Simulation summary

B1WC gives Na2BaSrB2O6 (Cm) (remark: doubtful: it includes the strain energy of another functional's geometry) a NaBaBO₃–NaSrBO₃ mixing energy (C2/m endmembers as reference) of 4.289 meV atom⁻¹.